HSE06 on r²SCAN+rVV10 geometries predicts that Pca2₁ Hf0.5Zr0.5O2 with 3.12% Mg on cation sites, compensated by vacancies on 1.56% of O sites ((001) film, -3% biaxial strain, Zr16Hf15MgO63 SQS cell, homogeneous polarization switching via Pbcm with O crossing the cation planes) (remark: not checked against measurements) has a polarization switching barrier of 120.5 meV per formula unit.